| Crystal | Symmetry | System | Method | Theoretical band gap [eV] |
|---|---|---|---|---|
| Gd₂O₇Si₂ | C2/m, #12 | under an applied pressure of 10 GPa | PBEsol+SOC | 3.5 |
| Cl₂H₅N | Imm2, #44 | - | DD-r²SCANH | 9.1 |
| GeIrMo | Imma, #74 | - | rVV10 | 0.0 |
| KIrS2 | P-3m1 | - | MS1 | 1.6 |
| MgTaZn | P4/nmm, #129 | - | HISS+SOC | 0.0 |
| HfVW | P4/nmm, #129 | - | DFT-HSE06 | 0.0 |
| Ga₄O₇Sr | C2/c, #15 | - | RS-DDH | 5.8 |
| In₃Pd₃Pt₃Sc₂Zr | Imm2, #44 | +1% biaxial strain parallel to (100) | HISS | 0.0 |
| B₃N₂P | C222, #21 | under an applied pressure of 3 GPa | LC-ωPBE | 7.5 |
| BiLu₂O₆Sc | R3, #146 | - | DFT-HSE06 | 4.2 |
| Na5LiCl3Br3 | P1 | - | DFT-HSE06 | 5.5 |
| BaNiO₂ | Cmcm, #63 | - | DFT-HSE06 | 2.8 |
| CCdY₃ | Pm3̄m, #221 | - | r²SCAN-L | 0.0 |
| Sr2InO3F | P4/nmm | on the lattice of Ba2InO3F | HISS | 3.9 |
| CdCu₂GeS₂Se₂ | P1, #1 | - | DFT-HSE06 | 1.4 |
| Ca₃Se₂Te | P3̄m1, #164 | under an applied pressure of 3 GPa | DD-PBE0 | 2.3 |